{"compound": "AgGeSiP3", "space_group": "#8", "method": "PET-OMAD-S (machine-learned potential)", "B0 [GPa]": 85}